{"compound": "GeSi", "space_group": "P3112", "lab value": "Si0.5Ge0.5 (alloy, amorphous): optical gap 1.45 eV (film, hydrogenated a-Si,Ge:H, about 50 at.% Ge, glow discharge, Tauc plot)", "method": "hybrid DFT (HSE06)", "calculated energy band gap [eV]": 1.94}
{"compound": "FeNi6Zn", "space_group": "P4/mmm", "method": "DFT (r2SCAN)", "net magnetic moment μ [μ_B/atom]": 0.82}
{"compound": "Ni2SiO4 spinel", "system": "temperature: 300", "method": "Boltzmann equation in r2SCAN+U", "average phonon linewidth-to-frequency ratio at 300 K from the Boltzmann transport equation with r2SCAN+U [%]": 1.00, "off-diagonal share of the phonon thermal conductivity at 300 K in an r2SCAN+U BTE calculation [%]": 2.00}
{"compound": "RbSbS2", "space_group": "Cc", "method": "DD-r2SCANH with spin-orbit coupling", "minimum direct energy gap less the fundamental gap with the dielectric-dependent hybrid DD-r²SCANH [eV]": 0.00}
{"compound": "(013)-oriented Cr3SiB4 surface", "space_group": "Pmmm", "method": "DFT (r2SCAN)", "γ_surf [J/m^2]": 1.91}
{"compound": "In2IF2", "space_group": "I4/mmm", "method": "r2SCAN+rVV10", "crystallographic density D_x [g/cc]": 6.13, "E_coh per atom [eV per atom]": 3.26, "density of states at the Fermi level [per eV per atom]": 0.413}
{"compound": "Ti3Sn", "space_group": "Pm-3m", "method": "r2SCAN+rVV10", "net magnetic moment μ [μ_B/atom]": 0.99}
{"compound": "HfTa2Sn", "space_group": "P42/mmc", "method": "r2SCAN, intrinsic part, bands filled at 300 K", "r2SCAN spin Hall conductivity with spin polarization parallel to the spin current [ħ/e S/cm]": 246, "spin-Hall conductivity (SHC) at the r²SCAN level [ħ/e S/cm]": -472}
{"compound": "Ta4WRu", "space_group": "Cmmm", "method": "DFT (r2SCAN)", "crystallographic density D_x [g/cc]": 16.61, "energy above the convex hull of competing phases [meV per atom]": -19, "E_coh per atom [eV per atom]": 7.96, "density of states at the Fermi level [per eV per atom]": 0.37}
{"compound": "AgInTe2", "space_group": "I-42d", "system": "temperature: 900, bands: hse06, carriers: holes, doping: 19", "method": "AMSET without the carriers' screening of phonons (r2SCAN's bands fitted to HSE06's, with spin-orbit coupling)", "relative contribution of polar optical phonons to hole scattering in the pure crystal at 900 K [%]": 86, "polar optical phonon scattering rate of holes in the pure crystal at 900 K [per ps]": 93.5, "σ (p = 10¹⁹ cm⁻³, 900 K, AMSET) [S/cm]": 41, "AMSET-predicted Seebeck coefficient α at n_h = 10¹⁹ cm⁻³ and T = 900 K [μV K⁻¹]": 409}
{"compound": "BaFe3NiP12", "space_group": "R-3", "method": "DFT (r2SCAN)", "volume [Å³ per atom]": 14.3}
{"compound": "W2Re4B3", "space_group": "Ima2", "method": "r2SCAN+rVV10", "E_f [eV per atom]": -0.25}